Nb2Ti (space group I4/mmm, tetragonal) was studied in r2SCAN, where its density of states within about 0.2 eV of the Fermi energy equals 1.743 states/eV per atom and its average Fermi velocity equals 3.232 10⁵ m/s.